First-principles data

Ge2Si5C (P3m1), at 12 GPa
functional: r²SCAN
DOS within ~0.2 eV of EF: 0.100 states/eV per atom

TiCl2 (Fmm2), +0.5% biaxial strain in the (010) plane
functional: LDA
V/N: 18.2 A^3/atom

trigonal ZrVSnSe6 (P3m1, no. 156)
functional: MACE-MPA-0 (machine-learned potential)
remark: doubtful: it includes the strain energy of another functional's geometry
formation energy per atom: -0.73 eV atom⁻¹

orthorhombic Fe2IrZn (Cmmm, no. 65), ↑↑ spin arrangement
functional: LDA
net magnetization: 1.11 μB per atom

monoclinic ordered In0.6Ga0.4P0.2As0.8 (Cm, no. 8)
functional: HSE06
calculated minimum direct band gap: 0.834 eV

rhombohedral Sr2SI2 (R-3m, no. 166)
functional: PBEsol+D3(BJ)
orientationally averaged effective hole mass (harmonic average): 0.594 m₀
isotropic shear modulus μ (Hill approximation): 14.26 GPa
isotropic Young's modulus in the Voigt–Reuss–Hill (VRH) scheme: 36.01 GPa
elastic modulus C11: 50.15 GPa
elastic modulus C12: 13.63 GPa

Sc2Sn2O7 (C2/m)
functional: GGA-PBEsol
formation energy per atom: -2.47 eV atom⁻¹

LiLuO2 (I41/amd), -0.75% biaxial strain in the (110) plane
functional: GGA-PBEsol
calculated minimum direct band gap: 3.971 eV